Computed values

Calculations on SrZrCo₄As₄ (C2/m) (no spin) with WC (remark: doubtful: it includes the strain energy of another functional's geometry) yield an energy relative to the ferromagnetic start of 55.06 meV per Co atom. Calculations on cubic Laves phase ZrCo₂ (no spin) with PW91 (remark: doubtful: it includes the strain energy of another functional's geometry) yield an energy relative to the ferromagnetic start of 0.04 meV per Co atom. With PBEsol, we obtain for Co₃Pd (Imm2) (spins alternating (100) planes) (remark: doubtful: it includes the strain energy of another functional's geometry) an energy relative to the ferromagnetic start of 277.8 meV per Co atom. Calculations on antiperovskite ZnCo₃C (no spin) with rSCAN (remark: doubtful: it includes the strain energy of another functional's geometry) yield an energy relative to the ferromagnetic start of 25.34 meV per Co atom. With PBEsol, we obtain for CoTa2O6 (P42/mnm) (no spin) an energy relative to the ferromagnetic start of 364.0 meV per Co atom. With LDA, we obtain for Co3GeSnS2 (R-3m) (no spin) (remark: doubtful: it includes the strain energy of another functional's geometry) an energy relative to the ferromagnetic start of -0.39 meV per Co atom. With PBEsol, we obtain for CoAg (P63/mmc) (no spin) an energy relative to the ferromagnetic start of 308.1 meV per Co atom. Calculations on CoAl (R-3m) (spins alternating (10-11) planes) with PBE (remark: doubtful: it includes the strain energy of another functional's geometry) yield an energy relative to the ferromagnetic start of 21.76 meV per Co atom. Calculations on Co₃Zn₂ (R-3m) (no spin) with PBEsol (remark: doubtful: it includes the strain energy of another functional's geometry) yield an energy relative to the ferromagnetic start of 92.28 meV per Co atom. Calculations on Co₃Pt₃Al₂ (Fmmm) (spins alternating (001) planes) with WC (remark: doubtful: it includes the strain energy of another functional's geometry) yield an energy relative to the ferromagnetic start of 20.85 meV per Co atom. With PBEsol, we obtain for antiperovskite Co₄N (no spin) (remark: doubtful) an energy relative to the ferromagnetic start of 236.6 meV per Co atom. Calculations on Pd₄Co₂Si₃ (Amm2) (no spin) with r²SCAN (remark: doubtful: it includes the strain energy of another functional's geometry) yield an energy relative to the ferromagnetic start of 86.89 meV per Co atom. Calculations on beta-Co (spins alternating (001) planes) with r²SCAN (remark: doubtful: it includes the strain energy of another functional's geometry) yield an energy relative to the ferromagnetic start of 476.0 meV per Co atom. Calculations on fct CoPt (no spin) with rSCAN (remark: doubtful: it includes the strain energy of another functional's geometry) yield an energy relative to the ferromagnetic start of 680.0 meV per Co atom.